We ran LAK on r2SCAN geometries on an H atom (neighbours Zn at 1.60 Å (which has 3 O), In at 1.90 Å (5 O); nearest O at 2.59 and 2.61 Å) at an O vacancy holding two H (charge 0; as two H on metals; the missing O was bonded to 3 In and 1 Zn; nearest metals Zn at 1.9 Å, In at 2.2 Å, In at 2.2 Å, In at 2.3 Å and Zn at 3.0 Å) in amorphous-phase InGaZnO₄ (remark: such values missed their lab check, which had only other elements; a learned potential made the glass) and found that its ²H NMR quadrupolar coupling parameter C_Q is 0.075 MHz and its η (EFG) is 0.30.